Computed values

Task: estimate the DFT (r2SCAN) result for CrCs4Te4 (110) (I-42m) (slab thickness = 21.2 Å).
Answer: electron affinity 3.08 eV

Q: What does DFT (LDA) give for indium substituting for aluminum (In(Al)) in Al2ZrSc9 (P4/mmm) (on 1 of 4 sublattice sites) (remark: doubtful: it includes the strain energy of another functional's geometry)?
A: The substitution energy is -0.31 eV.